First-principles data

DFT (PBEsol) run on Ga2AlN2P (space group Imm2, orthorhombic), neutral aluminum monovacancy (VAl), 30-atom cell finished: net spin moment of the cell = 1 μB, largest spin moment on one atom = 0.264 μB
DFT (PBEsol) run on MgTl2MnF6 (space group Fm-3m, cubic), chlorine incorporated on the fluorine sublattice (ClF), 1 in 18 finished: substitution energy = 2.44 eV
LAK run on Mg5Pt2 (space group P-1, triclinic), neutral magnesium monovacancy (VMg) (next to 5 Mg and 3 Pt), 28-atom cell, Pt-rich (remark: doubtful: it includes the strain energy of another functional's geometry) finished: formation energy = 0.18 eV
r2SCAN meta-GGA run on Zr2CoZn (space group P4/mmm, tetragonal) finished: density of states within about 0.4 eV of the Fermi level = 0.633 states/eV per atom, largest spin moment on one atom = 1.587 μB
HSE06 hybrid DFT run on Cu2AlFeS4 (space group I-4, tetragonal) finished: net magnetic moment = 0.62 μB per atom
PET-OMat-S+D3(BJ) (machine-learned potential) run on NbVI6 (space group P-31m, trigonal), neutral native vanadium interstitial, 24-atom cell, from the pure elements finished: formation energy = 0.83 eV
DFT (PBEsol) run on Zn2Hg2SeTe2S (space group P1) finished: energy of mixing from Zn4SeTe2S and Hg4SeTe2S in the Cm structure = 6.318 meV/atom
BEEF-vdW run on Hf4CuZn(101) (space group P4/mcc, tetragonal), 3.9 Å film (remark: doubtful: it includes the strain energy of another functional's geometry) finished: surface energy = 1.82 J/m²